rev-vdW-DF2 predicts that AlH3(N(CH3)3) adsorbed on Al/Ni-terminated NiAl(110) precovered with 1.8 (Cp) per nm² (slab area 1.64 × 10⁻¹⁴ cm² per cell) has a smallest bond length between Al of the adsorbate and Ni of the surface of 2.39 Å, a shortest bond between an Al atom of the adsorbate and an Al atom of the surface of 2.91 Å, a smallest bond length between H of the adsorbate and Ni of the surface of 1.56 Å, a length of the Al–N bond in the adsorbed state of 2.11 Å, a max. C-N bond length (adsorbate) of 1.49 Å and a max. Al-H bond length (adsorbate) of 1.84 Å.

r2SCAN+rVV10 predicts that AlEt3 adsorbed on bare NiSi(010), in the setting Pnma, whose b is the shortest axis (associative (non-dissociative) adsorption at 0.89 nm⁻²) (remark: the thin slab distorts; the surface is metastable, as it has a lower form; at best metastable, as a reacted form is lower in r2SCAN+rVV10) has a shortest Al_ads–Ni_surf bond distance of 2.45 Å, a shortest C_ads–Ni_surf bond distance of 2.10 Å, a largest adsorption-induced change in Al-C bond length of 0.247 Å, a largest adsorption-induced change in C-H bond length of 0.024 Å and a largest adsorption-induced change in C-C bond length of -0.018 Å.

rev-vdW-DF2 gives AlMe2(OiPr) adsorbed on bare Ni(111) (coverage 1.20 per nm², intact) (remark: at best metastable, as a reacted form is lower in r2SCAN+rVV10) a shortest Al_ads–Ni_surf bond distance of 2.34 Å.